Calculated properties

DFT (LDA) gives Pb2CdZnO2S2 [P3m1] (remark: doubtful) an electron effective mass m* of 0.34 m_0.